PBEsol predicts that Sc_Ho in tetragonal HoBi₂O₄Cl (No. 123) (1 in 4) has a lattice constant a of 3.823 Å, a lattice constant c of 8.799 Å, a mean distance from the doped site to its 8 nearest neighbours of 2.271 Å and a change in volume per atom of -1.332 %. HSE06 predicts that trigonal ordered Cd₀.₇₅Zn₀.₂₅S₀.₅Te₀.₅ (No. 156) has a lattice constant a of 4.324 Å, a lattice constant c of 14.17 Å, a density of 5.226 g/cm³, a mean distance to the nearest neighbour of 2.551 Å and a shortest distance between two atoms of 2.349 Å. HSE06 gives Rh substituting for Al (6-fold site) in theta-Al2O3 (C2/m) (1 in 24) a lattice constant a of 11.84 Å, a lattice constant b of 2.920 Å, a lattice constant c of 5.623 Å, a mean distance from the doped site to its 6 nearest neighbours of 2.021 Å and a change in volume per atom of 0.997 %. PBEsol gives Mo substituting for Ru (site 5 of 5) in Ru5Ir2Ni3 (P3m1) (6.67% Mo) a lattice constant a of 2.678 Å, a lattice constant c of 20.68 Å, a mean distance from the doped site to its 12 nearest neighbours of 2.662 Å and a change in volume per atom of 0.514 %.